Calculated properties

InGaZnO<sub>4</sub> in the amorphous state, O atom (bonded to 3 In; 3.34 Å from the defect) at interstitial H (charge +1; as a hydroxyl; nearest metals Ga at 2.5 Å, In at 2.7 Å, In at 2.8 Å, Ga at 3.1 Å and In at 3.1 Å) / DFT (r2SCAN) (remark: such values missed their lab check; a learned potential made the glass) / quadrupole coupling C_Q of ¹⁷O 4.86 MHz / field-gradient asymmetry η 0.39
(2×2)-O_fcc/Ir(111) at θ_O = 0.25, intact adsorbed SiMe3(NMe2), coverage 0.98 per nm² / r2SCAN on r2SCAN+rVV10 geometries (remark: at best metastable, as a reacted form is lower) / work function with the adsorbate 4.35 eV
aqueous conversion of [Hf(OH)3(H2O)4]⁺ (pentagonal bipyramidal, singlet) to [Hf(OH)3(H2O)3]⁺ (octahedral, singlet), balanced by liquid water / LC-ωPBE-D3(BJ)/SMD//B3LYP-D4 with no outer waters (remark: not checked against measurements) / standard Gibbs energy change at 25 °C -25.1 kJ/mol
gas-phase negative ion formation via e⁻ + InHF<sub>2</sub> → InHF + F⁻ / r2SCAN-D4//ωB97X-D3(BJ) (remark: not checked against measurements) / thermochemical threshold energy at 0 K 1.41 eV
amorphous multicomponent oxide with In, Ga and Zn cations in a mole ratio of 1:1:4, Zn atom (bonded to 4 O at 1.89 to 2.42 Å), defect-free, quenched sample 4 / HSE06 on r2SCAN geometries (remark: such values missed their lab check; a learned potential made the glass) / quadrupole coupling C_Q of ⁶⁷Zn 42.3 MHz
OH-terminated m-HfO<sub>2</sub>(-111) (terminal OH: 2.3 nm⁻², bridging OH: 2.3 nm⁻²), surface O atom (bonded to H and Hf, and to Ru of the adsorbate; accepting an H bond from O; 0.1 Å above the adsorbate-free surface's top heavy atom) beside intact adsorbed RuO4, coverage 0.76 per nm² / r2SCAN+rVV10 / bond length O-H 0.96 Å / bond length O-Hf 2.08 Å / bond length O-Ru (to the adsorbate) 2.30 Å / hydrogen-bond length from H to its acceptor (accepted from O) 2.20 Å
wurtzite GaN with Zn on 16.7% of the cation sites and Ti on 16.7% of the cation sites, stress-free, one quasi-random Ga32Zn8Ti8N48 cell, single domain / DFT (LDA) (remark: the same calculation in r2SCAN+rVV10 missed its lab check) / piezoelectric constant d33 4.9 pm/V / piezoelectric constant d31 -2.3 pm/V / piezoelectric constant d15 -3.1 pm/V / piezoelectric constant d33,f of a clamped film (along c) 3.23 pm/V
amorphous In-Zn oxide (In:Zn = 5:1), O atom (bonded to 3 In and 1 Zn; 2.74 Å from the defect) at an O vacancy holding one H (charge -1; as H on metal; the missing O was bonded to 3 In; nearest metals In at 1.9 Å, In at 2.0 Å, In at 2.4 Å, In at 2.7 Å and Zn at 4.0 Å) / DFT (r2SCAN) (remark: not checked against measurements; a learned potential made the glass; the structure isn't a minimum in HSE06; it may ionize in a larger cell; metals trap two of the electrons, and in HSE06 such forms are almost never as stable as charge +1; without the cell's charged background, about 0.2 eV higher per unit of positive charge; with the core hole its sign may differ) / initial-state O 1s binding-energy shift (relative to its element's mean in the defect-free film) 0.14 eV / initial-state O 1s binding-energy shift (relative to the same atom without the defect) -0.19 eV
tetragonal HfO<sub>2</sub> (P42/nmc) whose cation sites are 12.5% La and 6.25% Ce and whose O sites are 3.12% vacant for charge compensation, stress-free, one quasi-random Hf26La4Ce2O62 cell / r2SCAN+rVV10 (remark: the tetragonal cell is distorted, and is tetragonal only on average) / effective coordination number of O 3.3 / mean bond length of O 2.161 Å
clean TiN (100) facet, reaction Ru(EtCp)(dmpd) → C14H19Ru* + H* (by C-H scission, with the H going to the surface's N; Ru(EtCp)(dmpd) = (2,4-dimethylpentadienyl)(ethylcyclopentadienyl)ruthenium), 1.16 nm² cell / RPBE//r2SCAN+rVV10 (remark: r2SCAN+rVV10 missed its lab check on barriers) / transition-state energy (relative to the separated reactants) 1.68 eV
ScGe2 in Cmcm / DFT (r2SCAN) (remark: not checked against measurements) / squared Drude plasma energy (along a) 31.5 eV² / squared Drude plasma energy (along b) 18.4 eV² / squared Drude plasma energy (along c) 43.8 eV²
gaseous AlCl3(AsH3), name: (arsine)trichloroaluminium / ωB97M-V//ωB97X-D3(BJ) / H 1s share of the extra electron's orbital in the relaxed anion 36 % / As 4p share of the extra electron's orbital in the relaxed anion 20 % / Al 3s share of the extra electron's orbital in the relaxed anion 11 % / Cl 3p share of the extra electron's orbital in the relaxed anion 10 % / Al 3p share of the extra electron's orbital in the relaxed anion 6 % / As 4s share of the extra electron's orbital in the relaxed anion 5 %
single Mo adatom on Ag(1 ML, pseudomorphic)/Pt(111) / DFT (PBEsol) (remark: the added element's arrangement is assumed) / distance to the nearest Ag atom (at the easiest hop's saddle) 2.68 Å / height above the clean surface's outermost atom (at the easiest hop's saddle) 2.17 Å / Bader charge (at the easiest hop's saddle) 0.45 e / magnitude of its Hirshfeld spin moment (at the easiest hop's saddle) 4.27 μB
one Mn atom on free-standing monolayer 1H-WSe2 with one W vacancy / HSE06+rVV10 on r2SCAN+rVV10 geometries (remark: not checked against measurements; leaving the opening costs more) / barrier to pass through the sheet from where it lands (from above) 0.05 eV / barrier to pass through the sheet from where it lands (from below) 0.04 eV / barrier to pass through the sheet from its deepest site 0.01 eV
hexagonal elemental ruthenium in No. 194, vacancy-trapped nitrogen, N next to 3 Ru, including the vacancy's formation, N taken from N2 gas / PBEsol on rescaled r2SCAN geometries (remark: not checked against measurements) / solution energy (without zero-point energy) 3.34 eV / solution energy (with zero-point energy from r2SCAN) 3.36 eV
a free-standing (001) film of 8 cation layers cut from α-PbO2-type (Pbcn) GeO2, indexed on a 4.3 × 5.3 × 4.8 Å cell, bare / one-shot HSE06 on r2SCAN+rVV10 orbitals and geometries (remark: this method missed its lab check; the k-mesh can miss a band edge) / ionisation energy (from the bulk band edge, mean of both faces) 8.96 eV